First-principles data

r2SCAN+rVV10 predicts that CaAl4Se7 (Pmn21) has an Al 3p orbital occupancy per atom of 1.7, a Se 4p orbital occupancy per atom of 4.7 and a VBM-referenced center of mass of the occupied Se 4p partial DOS of -1.90 eV.